DFT results

HSE06 predicts that tetragonal MgIn₂S₄ [P4̄2m] (remark: without LO-TO splitting) has a top zone-centre optical mode of 341 cm⁻¹.
PBEsol predicts that orthorhombic WCrB₂ [Amm2] (remark: without LO-TO splitting) has a top zone-centre optical mode of 781 cm⁻¹.
r2SCAN predicts that Mg4TaNbN6 [Cm] (+1.6% biaxial strain in the (100) plane) (remark: without LO-TO splitting) has a top zone-centre optical mode of 844 cm⁻¹.
PBEsol gives ZnSnSb2 [I-42d] (+2.4% biaxial strain in the (001) plane) (remark: without LO-TO splitting) a top zone-centre optical mode of 192 cm⁻¹.